[rev-vdW-DF2] clean rutile TiO₂(110), ordered monolayer of the phosphonic acid C12H24F3O3P (R-PO(OH)2 → RPO3H* + H*, R = 12,12,12-trifluorododecyl, H* on a surface anion), Γ = 3.92 molecules nm⁻², 3/cell (remark: not checked against measurements; sensitive to the slab's thickness; not every molecule is bonded to the surface; protons moved, so the layer isn't quite the equation's product): ΔE_rxn per molecule (vs uncoated surface + gas, negative if favourable) = -3.07 eV, SAM formation energy per area vs the unfunctionalized surface and gas-phase precursor (favorable when negative) = -12.0 eV/nm²
[CCSD(T)//ωB97X-D3(BJ)] gas-phase dissociation MgCpCl → MgCp + Cl (remark: not checked against measurements): bond dissociation energy at 0 K = 4.87 eV
[TASK] an O vacancy with added S near the interface of amorphous SiO2 on amorphous InGaZnO4, 0.3 Å into the amorphous SiO2 from interface 1 (remark: one site in one model; a metastable level in HSE06; the passivant doesn't stay bonded at the defect; includes a wider rearrangement of the stack; its depth differs with its charge; the same calculation in HSE06 missed its lab check): thermodynamic charge-state transition energy (+4/+3) measured from the valence band top of amorphous InGaZnO₄ = 1.15 eV
[r2SCAN-D4/SMD//B3LYP-D4] aqueous reaction Hf(OH)₃-NHHf(OH)₃ + F⁻ (Hf–N cleavage, cluster model of an oxidized Hf nitride surface), 1 M etchant, 3 more waters treated explicitly, bond from the metal to the incoming group forms first (remark: this method missed its lab check; includes the metal's uptake of water; the metal may hold too few waters; forms with a further bridge, which can be much lower, were left out): free energy of the second transition state (Hf–N bond breaking) relative to the isolated reactants at 25 °C = -131.2 kJ/mol
[r2SCAN with half a core hole] a-InGaZnO₄ at a low density of 5.24 g/cm³, O atom (of a hydroxyl; neighbours Ga at 1.96 Å (which has 4 O), Zn at 2.04 Å (5 O), In at 2.52 Å (6 O); H at 0.984 Å; 0.98 Å from the defect) at interstitial H (charge +1; as a hydroxyl; nearest metals Ga at 2.4 Å, Zn at 2.5 Å, In at 2.9 Å, Zn at 2.9 Å and Zn at 3.0 Å), 1 eV smearing, energy calibration from the experimental ZnO peak position (remark: not checked against measurements; a learned potential made the glass; includes a lasting rearrangement of the glass): O K-edge XAS cross section at the maximum of the sole peak = 1.65 Mb
[HSE] ZnO, Na(Zn)–Na(Zn), charge -1, spin 1/2, about Cs symmetry, nucleus: Na with 4 O at 2.15 to 2.25 Å, part of the defect, 2.25 Å from the atom with the most spin (remark: the isotropic part lacks core polarization): ²³Na HFC principal value A_i (smallest in magnitude) = 3.63 MHz, A(²³Na) principal component of intermediate magnitude = -7.72 MHz, largest-magnitude principal value of the ²³Na hyperfine tensor = -7.86 MHz
[B3LYP-D4/C-PCM] fifth transition state in the aqueous cleavage of the Si-C bond of SiF3-CH2SiH3 (a cluster model of SiC or SiCO) by NH2O⁻, 3 further explicit waters, etchant at 1 mol/L, associative path; at this point: Si-C breaks and H transfer: distance between the central Si and the leaving C = 2.511 angstrom, magnitude of the imaginary frequency ν‡ = 817 cm⁻¹
[RPBE] Ag at the Σ3 (111)[1-10] symmetric tilt grain boundary in bcc W, one solute atom per 0.70 nm² (remark: only its sign in r2SCAN was checked against measurements): change in ideal work of separation per segregant atom, Rice-Wang thermodynamic model, segregant remaining at its as-fractured site (negative if embrittling) = -1.35 eV
[LDA] Ga₂Te₃/Ga₂Te₃ bilayer with α-In₂Se₃-type layers, sixfold sides facing each other and stacking sequence AbBcA BaCcB, bottom-up stacking notation, uppercase anions (remark: not checked against measurements; rough, as the gap is nearly or fully closed; a layer's own planes slip at some shifts, so it may keep its form only by symmetry): vertical distance between the nearest atomic planes of adjacent layers = 2.905 angstrom, potential step (top vacuum minus bottom vacuum) = 9.1 mV, interlayer shear mode frequency in the rigid-layer approximation = 14.7 cm⁻¹, out-of-plane rigid-layer mode frequency = 23.6 cm⁻¹, electrostatic potential offset Δφ of the upper layer relative to the lower (averaged over atomic positions) = 0.7 mV
[r²SCAN] GaP, Bᵢ defect, most stable configuration on the diffusion path (remark: a rival form or path lies close; not checked against measurements): relaxation volume in charge state -1 with the Fermi level at the valence band maximum = 10.8 Å3, relaxation volume (charge state -1, electron reservoir at the CBM) = 13.8 Å3
[r²SCAN] a-In–Ga–Zn–O with cation ratio In:Ga:Zn = 2:3:1, O atom (bonded to 3 In and 1 Zn; 2.68 Å from the defect) at interstitial H (charge -1; as H on metal; nearest metals In at 1.8 Å, Ga at 1.9 Å, In at 2.5 Å, Zn at 2.6 Å and In at 3.2 Å) (remark: such values missed their lab check; a learned potential made the glass; usually not the lowest form at this charge): ¹⁷O NMR quadrupolar coupling parameter C_Q = -1.99 MHz, quadrupolar asymmetry parameter η_Q = 0.62
[r²SCAN] excess nitrogen atom in a-Ta₅₀Si₂₀N₃₀, one cell, migration-limiting saddle on the easiest endless route, neighbours Si 1.76 Å, Ta 2.04 Å, Ta 2.13 Å, zero-point energy not included (remark: not checked against measurements; exchange with the host's own atoms wasn't searched, and may be easier; for H in metallic glasses such barriers are mostly above the measured ones; a learned potential made the glass): per-atom permeation barrier relative to gaseous N₂ = 0.63 eV, E_a for diffusion = 1.76 eV
[r²SCAN] a-In–Ga–Zn–O with cation ratio In:Ga:Zn = 2:1:3, O atom (bonded to 1 In and 3 Zn; 2.47 Å from the defect) at an O vacancy holding one H (charge +1; as H on metal; the missing O was bonded to 1 Ga and 2 Zn; nearest metals Ga at 1.8 Å, Zn at 1.9 Å, Zn at 2.1 Å, Zn at 2.9 Å and Ga at 3.3 Å) (remark: not checked against measurements; a learned potential made the glass; without the cell's charged background, about 0.2 eV higher per unit of positive charge; with the core hole its sign may differ): O 1s binding energy shift without final-state effects, relative to the O average in the defect-free film = 0.23 eV, initial-state O 1s core-level binding energy shift relative to the same atom in the defect-free structure = 0.30 eV
[HSE06-D3(BJ)//r2SCAN+rVV10 with a CCSD(T) cluster correction] I-terminated Ge(100)-(2×1) (one I per dimer atom), etch step (*Ge)2(*GeI)GeI + H2O(g) → (*Ge)2(*GeI)Ge(OH) + HI(g) (H2O replacing I), cell area 1.28 nm² (remark: not checked against measurements): adsorption energy E_ads before reaction (negative = exothermic) = -0.25 eV, ΣE(isolated products) − ΣE(isolated reactants) = 0.84 eV, energy of the adsorbed products relative to the separated reactants = 0.47 eV, desorption energy of the gas-phase product = 0.37 eV
[r2SCAN ΔSCF] h-BN (P63/mmc), C on B's site next to a vacancy of B, at the measured lattice, charge -2, atom: N with 1 C at 1.28 Å and 1 B at 1.41 Å, 1.3 Å from the defect (remark: such values missed their lab check): ΔBE(N 1s) vs. defect-free bulk = -2.89 eV, initial-state N 1s binding-energy shift with respect to the pristine crystal = -2.75 eV, final-state contribution to the N 1s core-level shift relative to the perfect crystal = -0.14 eV
[HSE06-D3(BJ)//r2SCAN+rVV10] α-cristobalite SiO₂(101) at a single-silanol coverage of 4.9 groups/nm², etch step (*O)3SiF + H2O(g) → (*O)2SiF(OH) + *OH (H2O breaking the Si-O back bond; biaxially strained by +2%), cell area 1.70 nm² (remark: r2SCAN+rVV10 missed its lab check on barriers; a higher saddle may lie on the way): reaction barrier measured from the adsorbed initial state = 1.72 eV, TS energy relative to isolated reactants = 1.04 eV, reverse activation energy = 0.69 eV